| crystal | symmetry | case | functional | remark | result |
|---|---|---|---|---|---|
| SiGe7 | Amm2 | +1% uniaxial strain along [010] | Tersoff (force field) | - | energy relative to the unstrained cell 1.016 meV/atom; uniaxial stress, positive in tension 1.455 GPa |
| cubic perovskite strontium titanate | - | +1% uniaxial deformation along [111] | SevenNet-l3i5 (machine-learned potential) | - | energy relative to the unstrained cell 0.932 meV/atom; uniaxial stress, positive in tension 2.432 GPa |
| rutile (titanium dioxide) | - | biaxially strained by +1.5% in the (100) plane | PET-MAD-S 1.6 (machine-learned potential) | - | energy relative to the unstrained cell 4.666 meV/atom; mean in-plane stress, positive in tension 4.780 GPa |
| Ge2SbAlS5 | - | 2D slab, in-plane εxx = εyy = -0.8% | DFT (PBEsol) | - | energy relative to the unstrained cell 1.280 meV/atom; mean in-plane stress, positive in tension -1.681 N/m |
| trigonal tellurium | - | +1.5% (0001) biaxial strain, out-of-plane dimension fixed | SevenNet-l3i5+D3(BJ) (machine-learned potential) | - | energy relative to the unstrained cell 1.565 meV/atom; mean in-plane stress, positive in tension 0.550 GPa |
| MnFeCoNi | Pmm2 | biaxially strained by -0.8% in the (001) plane | MEAM (force field) | - | energy relative to the unstrained cell 1.325 meV/atom; mean in-plane stress, positive in tension -2.315 GPa |
| KCuH3 | I4/mcm | -2.4% uniaxial deformation along [110] | DFT (PBEsol) | doubtful: the cells may differ in a second way, such as a distortion that only some of them made, so their differences needn't come from the stated change | energy relative to the unstrained cell -0.334 meV/atom; uniaxial stress, positive in tension -0.053 GPa |
| cobalt chloride | - | 2D slab, in-plane εxx = εyy = +2.4% | PET-OMat-S (machine-learned potential) | - | energy relative to the unstrained cell 6.839 meV/atom; mean in-plane stress, positive in tension 1.257 N/m |
| ordered Mg0.8Zn0.2O | R-3m | biaxially strained by +1.5% in the (10-10) plane | rigid-ion Morse (force field) | - | energy relative to the unstrained cell 4.426 meV/atom; mean in-plane stress, positive in tension 4.871 GPa |
| O3-sodium cobalt oxide | - | -1.5% uniaxial deformation along [0001] | DFT-LDA | - | energy relative to the unstrained cell 1.349 meV/atom; uniaxial stress, positive in tension -3.228 GPa |
| WSe3 | P4/ncc | -3% biaxial strain in the (001) plane | PBE+D3(BJ) | - | energy relative to the unstrained cell 22.00 meV/atom; mean in-plane stress, positive in tension -4.224 GPa |
| Ta2WCo9 | R3m | +1.5% uniaxial strain along [11-20] | EAM (force field) | - | energy relative to the unstrained cell 0.597 meV/atom; uniaxial stress, positive in tension 0.930 GPa |
| vanadium carbide | P-6m2 | biaxially strained by -2% in the (0001) plane | MACE-MPA-0 (machine-learned potential) | - | energy relative to the unstrained cell 12.28 meV/atom; mean in-plane stress, positive in tension -10.81 GPa |
| ordered Ge0.75Si0.25 | P-4m2 | -1% uniaxial deformation along [001] | r2SCAN meta-GGA | - | energy relative to the unstrained cell 0.903 meV/atom; uniaxial stress, positive in tension -1.110 GPa |
| ordered Cd0.25Zn0.75O | P3m1 | +3% uniaxial deformation along [0001] | DFT (PBEsol) | - | energy relative to the unstrained cell 5.164 meV/atom; uniaxial stress, positive in tension 4.546 GPa |
| MgPb2S2Se | Imm2 | biaxially strained by -3% in the (001) plane | PET-OMat-S (machine-learned potential) | - | energy relative to the unstrained cell 14.21 meV/atom; mean in-plane stress, positive in tension -3.126 GPa |